Sn(NMe2)4 adsorbed on GaN(0001), with OH on three in four of the top Ga atoms and H2O on the rest (adsorbed as the whole molecule, 0.95 per square nanometre) was studied in HSE06-D3//r²SCAN+rVV10 (remark: not checked against measurements; the slab has an unscreened polarization field; the surface is metastable, as it has a lower form), where its adsorption energy (negative if bound) equals -0.98 eV.
Within r²SCAN+rVV10, SiHCl3 adsorbed on bare Pt(111) (coverage 0.94 per nm², intact) (remark: this method missed its lab check; at best metastable, as a reacted form is lower in r2SCAN+rVV10) is found to have an adsorption energy (negative if bound) of -0.69 eV.
Within r²SCAN+rVV10, adsorption structure of InCl3 on bare, non-hydroxylated m-ZrO2(-111) (adsorbed as the whole molecule, 0.75 per square nanometre) (remark: not checked against measurements; counts from the monomer, though the vapour can be largely dimers) is found to have an adsorption energy (negative if bound) of -2.98 eV.
Within RPBE-D3//r²SCAN+rVV10, acetylacetone (enol) adsorbed on AlN(0001), with three F for every four top Al atoms (adsorbed as the whole molecule, 1.00 per square nanometre) (remark: not checked against measurements; the slab has an unscreened polarization field; a bond of the surface opens) is found to have an adsorption energy (negative if bound) of -3.48 eV.
Within RPBE-D3//r²SCAN+rVV10, ZrCl4 on InP(100) (2×2) with P dimers each bearing a single H (adsorbed as the whole molecule, 0.72 per square nanometre) (remark: not checked against measurements) is found to have an adsorption energy (negative if bound) of -1.14 eV.
Sn(NMe2)4 adsorbed on a free monolayer of WSe2 (adsorbed as the whole molecule, 0.66 per square nanometre) was studied in HSE06-D3//r²SCAN+rVV10 (remark: not checked against measurements), where its adsorption energy (negative if bound) equals -1.13 eV.
trisilylamine adsorbed on fluorinated rutile SnO2(110), with 4.7 terminal F and 4.7 bridging F per nm² (adsorbed as the whole molecule, 0.78 per square nanometre) was studied in r²SCAN+rVV10 (remark: not checked against measurements; the gap nearly closes, so it's sensitive to the cell and method; depends on the slab's thickness; at best metastable, as a reacted form is lower in r2SCAN+rVV10), where its adsorption energy (negative if bound) equals -0.62 eV.
EtOH adsorbed on α-cristobalite SiO2(101) with 4.9 OCH3 per nm² (coverage 0.61 per nm², intact) was studied in RPBE-D3//r²SCAN+rVV10 (remark: not checked against measurements; distant slab atoms move, so it may depend on the cell's size), where its adsorption energy (negative if bound) equals -0.47 eV.
Within r²SCAN+rVV10//rev-vdW-DF2, AlH2(EtCp) adsorbed on Al/Ru-terminated RuAl(110) (remark: the same calculation in rev-vdW-DF2 missed its lab check; an adsorbate's ring lies on the surface, and has nearly left its metal; the slab's lower magnetic state isn't used) is found to have an adsorption energy (negative if bound) of -4.92 eV and a formation energy (against Al(s), CH4(g) and H2(g)) of 3.81 eV.
Within rev-vdW-DF2, GaEt3/Al(111) (clean surface) (adsorbed as the whole molecule, 0.91 per square nanometre) (remark: the same calculation in r2SCAN+rVV10 missed its lab check; at best metastable, as a reacted form is lower in r2SCAN+rVV10) is found to have an adsorption energy (negative if bound) of -0.77 eV.
CH3CH2I adsorbed on Rh(111) with a precoverage of 3.0 CH2CHCH2 nm⁻² (slab cell with a surface area of 1.01 nm²) was studied in r²SCAN+rVV10//rev-vdW-DF2 (remark: the same calculation in rev-vdW-DF2 missed its lab check on clean surfaces; the slab's lower magnetic state isn't used), where its adsorption energy (negative if bound) equals -1.18 eV and its change in adsorption energy from the clean surface (positive if weaker) equals 0.39 eV.
Ni(dmap)2 adsorbed on Ni/Si-terminated NiSi(111) precovered with 2.6 H per nm² (1.54 nm² cell, dmap: 1-dimethylamino-2-propoxide) was studied in optB88-vdW//rev-vdW-DF2 (remark: the same calculation in rev-vdW-DF2 missed its lab check on clean surfaces), where its adsorption energy (negative if bound) equals -4.14 eV.
the TaI5 adsorbate on the aluminum-terminated (110) face of Al3Ta already covered by 17.2 additional aluminum atoms per square nanometer (slab cell with a surface area of 1.4 nm²) was studied in rev-vdW-DF2 (remark: this method missed its lab check on clean surfaces; the surface itself rearranges), where its adsorption energy (negative if bound) equals -2.18 eV.
Within rev-vdW-DF2//r²SCAN+rVV10, BF3 adsorbed on bare bixbyite In2O3(111) (coverage 0.56 per nm², intact) (remark: not checked against measurements) is found to have an adsorption energy (negative if bound) of -1.65 eV.
SiH2I2 adsorbed on Si-terminated IrSi(011) (axes b < a < c) precovered with 8.3 I per nm² (1.57 nm² cell) was studied in optB88-vdW//rev-vdW-DF2 (remark: the same calculation in rev-vdW-DF2 missed its lab check on clean surfaces), where its adsorption energy (negative if bound) equals -0.69 eV.
Within RPBE//rev-vdW-DF2, AlH(CH3)2 adsorbed on Al-terminated θ-CuAl2(001) precovered with 3.8 (Cp) per nm² (slab cell with a surface area of 1.83 nm²) (remark: the same calculation in rev-vdW-DF2 missed its lab check on clean surfaces; the surface itself rearranges; an adsorbed state may be short-lived; the search may have missed a lower arrangement of the layer) is found to have an adsorption energy (negative if bound) of -0.13 eV.
Within RPBE//rev-vdW-DF2, Co(Me-amd)2 adsorbed on Co/Si-terminated CoSi(100) precovered with 2.6 Me-amd per nm² (1.56 nm² cell, Me-amd: N,N'-dimethylacetamidinate) (remark: the same calculation in rev-vdW-DF2 missed its lab check on clean surfaces; the surface itself rearranges; the layer rearranges into a higher form than its reference, and a lower one may exist) is found to have an adsorption energy (negative if bound) of 3.99 eV and a change in adsorption energy from the clean surface (positive if weaker) of 6.42 eV.
Within HSE06-D3//r²SCAN+rVV10, OH adsorption on the bare tetragonal-phase SrTiO3(001) slab, SrO termination (adsorbed as the whole molecule, 0.83 per square nanometre) (remark: not checked against measurements; the real surface's reconstruction is left out) is found to have an adsorption energy (negative if bound) of -1.62 eV.
Within optB88-vdW//rev-vdW-DF2, Si2Cl6(ads) on C54-TiSi2(111) (Si-term., 8.8 Cl/nm² preadsorbed) (slab cell with a surface area of 1.36 nm²) (remark: the same calculation in rev-vdW-DF2 missed its lab check on clean surfaces; the surface itself rearranges; the layer rearranges into a lower form than its reference; the layer has a lower arrangement that the search missed; the search may have missed a lower arrangement of the layer; may include a further rebuilding of the surface) is found to have an adsorption energy (negative if bound) of -0.65 eV and a change in adsorption energy from the clean surface (positive if weaker) of -0.01 eV.
Within ωB97M-V//r²SCAN+rVV10, C2H4 adsorbed on bare Si0.5Ge0.5(100), with buckled dimers (p(2×2)) (coverage 0.82 per nm², intact) (remark: the same calculation in r2SCAN+rVV10 missed its lab check; one random arrangement of the alloy) is found to have an adsorption energy (negative if bound) of -1.86 eV.
CH3CH2CH3 on Al-terminated Ni2Al3(10-11) was studied in r²SCAN+rVV10//rev-vdW-DF2 (remark: the same calculation in rev-vdW-DF2 missed its lab check), where its adsorption energy (negative if bound) equals -0.30 eV and its formation energy (against CH4(g) and H2(g)) equals 1.21 eV.
octafluorocyclobutane adsorbed on bare β-Si3N4(0001) (adsorbed as the whole molecule, 0.67 per square nanometre) was studied in r²SCAN+rVV10 (remark: not checked against measurements; the surface is metastable, as it has a lower form; at best metastable, as a reacted form is lower in r2SCAN+rVV10), where its adsorption energy (negative if bound) equals -0.66 eV.
Within rev-vdW-DF2, SiHCl3 adsorbed on Si-terminated TaSi2(10-12) precovered with 6.5 I per nm² (1.53 nm² cell) (remark: this method missed its lab check on clean surfaces; the surface itself rearranges; an adsorbed state may be short-lived; the search may have missed a lower arrangement of the layer) is found to have an adsorption energy (negative if bound) of -0.38 eV and a change in adsorption energy from the clean surface (positive if weaker) of 0.02 eV.
Hf(NEtMe)4 adsorbed on chlorinated monoclinic HfO2(-111), with 2.3 terminal Cl and 6.9 bridging Cl per nm² (adsorbed as the whole molecule, 0.76 per square nanometre) was studied in RPBE-D3//r²SCAN+rVV10 (remark: not checked against measurements), where its adsorption energy (negative if bound) equals -0.89 eV.
Co/Si-terminated CoSi2(110) with adsorbed CH3C(CH2)NH2 was studied in r²SCAN+rVV10//rev-vdW-DF2 (remark: the same calculation in rev-vdW-DF2 missed its lab check), where its adsorption energy (negative if bound) equals -1.90 eV and its formation energy (against CH4(g), NH3(g) and H2(g)) equals 1.75 eV.
trisilylamine adsorbed on fluorinated rutile TiO2(110), with 5.2 terminal F and 5.2 bridging F per nm² (adsorbed as the whole molecule, 0.87 per square nanometre) was studied in rev-vdW-DF2//r²SCAN+rVV10 (remark: not checked against measurements; the gap nearly closes, so it's sensitive to the cell and method; depends on the slab's thickness; the surface is metastable, as it has a lower form; at best metastable, as a reacted form is lower in r2SCAN+rVV10), where its adsorption energy (negative if bound) equals -0.37 eV.
Hf(NMe2)4 adsorbed on Ge(111), with one H on each top Ge atom (adsorbed as the whole molecule, 0.80 per square nanometre) was studied in rev-vdW-DF2//r²SCAN+rVV10 (remark: not checked against measurements), where its adsorption energy (negative if bound) equals -0.53 eV.
Within optB88-vdW//rev-vdW-DF2, CH3 adsorbed on Al-terminated γ-TiAl(110) precovered with 3.7 CH3CH(CH3)O per nm² (slab cell with a surface area of 1.37 nm²) (remark: the same calculation in rev-vdW-DF2 missed its lab check on clean surfaces; the search may have missed a lower arrangement of the layer) is found to have an adsorption energy (negative if bound) of -1.98 eV and a change in adsorption energy from the clean surface (positive if weaker) of -0.09 eV.
Within RPBE//rev-vdW-DF2, adsorbed MoF6 on Mo(110) with preadsorbed Al at 14.3 atoms/nm² (slab cell with a surface area of 1.12 nm²) (remark: the same calculation in rev-vdW-DF2 missed its lab check on clean surfaces; an adsorbed state may be short-lived) is found to have an adsorption energy (negative if bound) of -2.51 eV and a change in adsorption energy from the clean surface (positive if weaker) of -1.05 eV.
Si2Cl6 adsorbed on Ni-terminated δ-Ni2Si(100) (axes b < a < c) precovered with 1.9 PF3 per nm² (slab cell with a surface area of 1.05 nm²) was studied in RPBE//rev-vdW-DF2 (remark: the same calculation in rev-vdW-DF2 missed its lab check on clean surfaces), where its adsorption energy (negative if bound) equals 0.84 eV and its change in adsorption energy from the clean surface (positive if weaker) equals 0.57 eV.
BCl3 on fluorinated α-Al2O3(1-102) (8.2 terminal and 8.2 bridging F per nm²) (adsorbed as the whole molecule, 0.82 per square nanometre) was studied in RPBE-D3//r²SCAN+rVV10 (remark: not checked against measurements; the surface is metastable, as it has a lower form; a bond of the surface opens), where its adsorption energy (negative if bound) equals -0.43 eV.
Within rev-vdW-DF2, adsorbed N2H4 on Ru(10-15) with preadsorbed O at 8.9 atoms/nm² (slab cell with a surface area of 1.35 nm²) (remark: this method missed its lab check on clean surfaces; the layer rearranges into a higher form than its reference, and a lower one may exist; the search may have missed a lower arrangement of the layer) is found to have an adsorption energy (negative if bound) of -2.18 eV and a change in adsorption energy from the clean surface (positive if weaker) of -0.14 eV.